First-principles data

formula  system  functional  contrib. of named motion to band [%]
α-cristobalite SiO2(101) with 4.9 single silanols per nm²  band of the torsion of OH bonded to Si (mixed with the Si-O stretch of OH bonded to Hf and Si; bend of OH bonded to Hf; one mode per cell) at the reacting site before the step O-HfCl2(OH)* + H2O → O-HfCl(OH)2* + HCl (earlier: HfCl4 binds at O-H and loses Cl as HCl, then H2O replaces the grafted group's Cl with OH, releasing HCl), 1.6 nm² cell  r2SCAN+rVV10  31